Simulation summary

crystal, case, functional, remark, result
OH-terminated α-cristobalite SiO₂(101) bearing 4.9 single Si–OH groups per square nanometer, "Y atom (bonded to 15 C, and to O of the surface) of intact adsorbed Y(EtCp)3, coverage 0.61 per nm²", PBEsol ΔSCF on r²SCAN+rVV10 geometries, not checked against measurements; less sure for a transition metal in a compound, core-level Y 3d5/2 binding-energy shift (relative to Y bonded to 15 C in gaseous Y(EtCp)3) -0.32 eV
"hydroxylated bixbyite Y2O3(111), with 3.1 bridging OH per nm²", "surface Y atom (bonded to 5 O, and to O of the adsorbate; 1.5 Å below the adsorbate-free surface's top heavy atom) beside reacted HCOOH (split into CHO2 (on Y) and H (on O)), coverage 0.52 per nm²", PBEsol ΔSCF on r²SCAN+rVV10 geometries, "its lab check passed, but had no case like this; other products may be lower; less sure for a transition metal in a compound", Y 3d5/2 CLS relative to the substrate component 0.49 eV